ordered In₀.₂₅Ga₀.₆₂₅Al₀.₁₂₅As in P3m1
functional: HSE06
calculated smallest direct gap: 0.737 eV
hole effective mass (harmonic mean over directions): 0.204 mₑ

Ta₂W₄Mo in R-3m
functional: optB88-vdW
remark: doubtful: it includes the strain energy of another functional's geometry
heat of formation: -0.12 eV per atom

PbCl₄ (lead tetrachloride) in C2/c
functional: evGW@r2SCAN
calculated E_gap: 4.67 eV

Fe₆InPb₅ in Imm2
functional: PET-OMat-S (machine-learned potential)
G_VRH: 27.38 GPa
Hill-averaged Young's modulus: 71.91 GPa
maximum zone-centre vibrational frequency of the computational cell: 204.3 cm^-1
E_mix (ref. FeIn and FePb, both P6/mmm): -13.16 meV/atom
Poisson's ratio (Hill): 0.313
longitudinal wave speed cL in a polycrystal: 3.112 km/s

CuGeF6 in P-1, -0.5% biaxial strain in the (001) plane
functional: r2SCAN
net magnetization: 0.12 μB/atom

CuAl in P4₂/mmc
functional: WC
remark: doubtful
electronic density of states near the Fermi level (within about 0.2 eV): 0.260 states/eV per atom

LaPd4Zn in Cmmm, -4.5% biaxial strain in the (100) plane
functional: HISS
wavenumber of the lowest-lying optical phonon at the Brillouin zone centre (negative if imaginary): 46.99 cm^-1

TaPtCuZn in F-43m
functional: GAM
remark: without LO-TO splitting
maximum zone-center phonon frequency (no LO-TO splitting): 195 cm^-1

ordered ZnSn₀.₅Si₀.₅As₂ in I-42m, biaxial ε∥ = +0.8%, (001) plane
functional: PBEsol
V/N: 23.2 Å3/atom

AlSn₃Cu₂ in Fmm2
functional: BEEF-vdW
electronic density of states near the Fermi level (within about 0.2 eV): 0.399 states/eV per atom

ordered Mg₀.₅Zn₀.₅Te in I-42d, biaxial ε∥ = -0.5%, (110) plane
functional: HSE06
(110) out-of-plane strain: 0.419 %

ScTaAg in P4/nmm
functional: HISS
electronic density of states near the Fermi level (within about 0.2 eV): 0.405 states/eV per atom